1. La2CuAgI (P-6m2): r2SCAN+rVV10 net moment 0.00 μB per atom
2. tetragonal TbRhSi3 (I4mm): r2SCAN (remark: 4f moments left out) net moment 0.00 μB per atom
3. cubic ThTc3C (Pm-3m): PBEsol net moment 0.00 μB per atom
4. orthorhombic Lu2Cu2Pb (Cmmm): r2SCAN+rVV10 net moment 0.00 μB per atom
5. tetragonal CuAlBr4 (P-42c): r2SCAN+rVV10 net moment 0.00 μB per atom
6. hexagonal KBeSb (P63/mmc): r2SCAN net moment 0.00 μB per atom
7. orthorhombic SrZn4O5 (Amm2): HSE06 net moment 0.00 μB per atom
8. orthorhombic Lu2S2BrCl (Pmm2): r2SCAN+D4 net moment 0.00 μB per atom
9. orthorhombic RaAu (Cmcm): PBEsol net moment 0.00 μB per atom
10. TiO2-II (Pbcn): r2SCAN net moment 0.00 μB per atom
11. monoclinic LiAlCl4 (P2/c): r2SCAN+rVV10 net moment 0.00 μB per atom
12. orthorhombic AgAuTe (C222): r2SCAN+rVV10 net moment 0.00 μB per atom
13. Mg2Ti2CO3 (R-3m): PBEsol net moment 0.00 μB per atom
14. ZrTe3 (P21/m): vdW-DF3-opt2 net moment 0.00 μB per atom
15. tetragonal Hf4ON4 (I4/m): r2SCAN net moment 0.00 μB per atom
16. trigonal ZrNSe (P-3m1): r2SCAN+rVV10 net moment 0.00 μB per atom